Simulation summary

Formula, Space group, System, Theory, Remark, Result
AlIn4As3Sb2, No. 8, "(010) surface plane, 6.5 Å thin film", r2SCAN+D4, -, ionization potential 5.11 eV
Ga3AlPt4Mg2, No. 42, -, r2SCAN, -, E_f -0.79 eV per atom
Ni2CoRu, No. 166, "(11-20) surface plane, 3.8 Å thin film", r2SCAN, doubtful: it includes the strain energy of another functional's geometry, surface energy γ 2.45 J/m^2
Mo2TiGe6, No. 21, -, vdW-DF2, -, "near-Fermi-level density of states (DOS, window half-width ≈ 0.4 eV) 0.422 states/eV per atom"
Cu4MnS5, No. 82, "(100) surface plane, 16.2 Å thin film", vdW-DF2, -, "near-Fermi-level density of states (DOS, window half-width ≈ 0.2 eV) 0.429 states/eV per atom; spin polarization near EF 40.53 %; largest local spin magnetic moment μ_spin 1.905 Bohr magnetons"
WTaGe, No. 189, -, AM05, doubtful: it includes the strain energy of another functional's geometry, E_f -0.19 eV per atom
Ag8Cu, P-1, "(001) surface, 6.1 Å film", PET-MAD-S 1.6 (machine-learned potential), -, surface energy γ 1.13 J/m^2
Mn2WSi, No. 225, "(110) surface plane, 8.1 Å thin film", r2SCAN, doubtful: it includes the strain energy of another functional's geometry, surface energy γ 2.59 J/m^2
ZnHg3S2Se2, No. 35, "Cu substituting for Zn (CuZn), site fraction 1/4", r2SCAN, -, energy of substitution 1.58 eV
SiBiTe3, No. 148, "free-standing 2D crystal, thickness of 3 layers", HSE06+D3, -, cleavage energy Ecl 0.21 J/m^2
WCo2SiGe, No. 63, -, WC, -, mean atomic volume 12.9 A^3/atom
Co2Zr2TiHfSi4, No. 21, -, r2SCAN, -, E_f -0.54 eV per atom